Simulation summary

formula	space group	case	functional	result
Pb3SnTe4	P4/mmm	-	DFT-HSE06	calculated band gap 0.7 eV
Al10BeGa2O24Zn5	C2	carriers: electrons	HSE06 with spin-orbit coupling where it matters, at 300 K	density-of-states mass of the electrons in HSE06 0.38 mₑ
Be2GaN5Si2	P21	-	DFT-r2SCAN	bulk modulus 224 GPa
As12S8Se	P-1	-	r2SCAN+rVV10	volume 27 Å³/atom